{"compound": "W", "space_group": "Im-3m", "system": "kink in the step along [-111] on the (211) surface, unreconstructed, from the vicinal (15 5 8) surface with kinks 8.2 Å apart and terraces 10.7 Å wide", "method": "DFT (PBEsol)", "remark": "not checked against measurements; not converged with the slab's thickness or the k-mesh; depends on the convention for the step's length, here its perpendicular projection", "E_kink for one of the two kink types [meV]": 491}